1. hexagonal Ca3FeN3 (#176): r2SCAN enthalpy of formation -0.9 eV per atom
2. double perovskite Ba2CaTeO6: r2SCAN enthalpy of formation -2.6 eV per atom